Calculated properties

Formula & Space group & Case & Method & Result \\
\hline
CdMoN2 & P63mc & - & AM05 & density of states within about 0.2 eV of the Fermi level 0.149 states/eV per atom \\
CoGeSTe & #8 & at the lattice parameters of SnGeSTe & BLYP & density of states within about 0.2 eV of the Fermi level 0.646 states/eV per atom; spin polarisation near the Fermi level -59.87 %; largest spin moment on one atom 1.502 μB \\